At the DFT-PBEsol level, the SrCaCr2O8 (100) surface in No. 119 (3.7 Å thick film) shows a surface energy of 0.32 J/m^2.

At the HISS level, the Co2AgAl (11-20) surface in No. 187 (4.0 Å thick film) (remark: doubtful: it includes the strain energy of another functional's geometry) shows a surface energy of 1.35 J/m^2.